Simulation summary

K2Li2SeTe (P4mm) | DFT (PBEsol) | electron band mass 0.26 mₑ
FeRu<sub>3</sub>Pt<sub>4</sub> (I4/mmm, #139) | DFT (PBEsol) (remark: not the ground state) | near-E<sub>F</sub> spin polarization -1.03 % | Hill-averaged shear modulus G<sub>H</sub> 159.0 GPa | E<sub>Hill</sub> 403.8 GPa | highest zone-center phonon frequency of the computed cell 233.7 cm-1 | Poisson's ratio from the Hill-averaged bulk and shear moduli 0.270 | v<sub>L</sub> (polycrystal) 5.463 km s⁻¹